TaWIr6 [P-6m2] by DFT-PBEsol -> DOS near E_F (about ±0.4 eV) 0.443 states/eV per atom
Fe6NiPtN2 [Fm-3m] by PET-OMat-S (machine-learned potential) -> bulk modulus B_0 159 GPa
Hf3Zr13W2P18 [C2], close dopant pair by DFT-PBEsol -> DOS near E_F (about ±0.4 eV) 0.502 states/eV per atom
(001) SrY2F8 surface [C2], 15.4 Å thick film by DFT-r2SCAN -> theoretical smallest valence-to-conduction band gap at the same k-point 7.326 eV
Pd4Au3In2 [C2/m] by SOGGA -> DOS near E_F (about ±0.4 eV) 0.351 states/eV per atom
(100) Pb4SnTe5 surface [Immm], 6.8 Å thick film by DFT (LDA) (remark: doubtful) -> work function 4.47 eV
MnPt2Ni9, slab cut parallel to the (0001) plane, approximately 12 Å thick, {111} in cubic notation by DFT-r2SCAN -> net spin moment 0.99 μB/atom
TaNb3Ru5Co [Cm] by DFT-PBEsol -> theoretical E_gap 0.00 eV